Computed values

[r2SCAN+U] MnCuNaGeO₄ (P2/c, #13): density = 5.16 g/cm³, energy above competing phases = 54 meV/atom